Computed values

1. Fm-3m Ni(111) on F-43m GaN(111)A: r2SCAN+rVV10 with HSE06 band edges (remark: this method failed a lab check: a barrier's change between two metals on one substrate) Schottky barrier Φ$_{n}$ 1.30 eV, Schottky barrier Φ$_{p}$ 1.71 eV; vs lab value: Ni on GaN: Schottky barrier for electrons = 0.99 eV (n-type), Schottky barrier for holes = 2.4 eV (p-type)